First-principles data

DFT-HSE06 predicts that a substitutional hafnium dopant in diamond (C) (charge +1, spin 1/2, about Cs symmetry, nucleus: C with 4 C at 1.51 to 1.55 Å, 2.19 Å from the atom with the most spin, mean of 2 alike) has a carbon-13 contact hyperfine coupling of 7.22 MHz, a ¹³C anisotropic hyperfine parameter b (A∥ = a + 2b) of 2.32 MHz, a ∫(ρ↑ − ρ↓) dV over the atom's Voronoi cell of 0.014 electrons, a s-orbital spin population in the atom's PAW sphere of 0.001 electrons and an integrated p spin density inside the atomic PAW sphere of 0.009 electrons.
DFT-HSE06 predicts that C on Si's site next to O on C's site in 3C-SiC [F-43m] (3C polytype, charge +1, spin 1/2, about C3v symmetry, nucleus: C with 4 Si at 1.87 to 1.89 Å, 3.55 Å from the atom with the most spin, mean of 3 alike) has a carbon-13 contact hyperfine coupling of 7.19 MHz, a ¹³C anisotropic hyperfine parameter b (A∥ = a + 2b) of 0.22 MHz, a ∫(ρ↑ − ρ↓) dV over the atom's Voronoi cell of 0.001 electrons and a s-orbital spin population in the atom's PAW sphere of 0.001 electrons.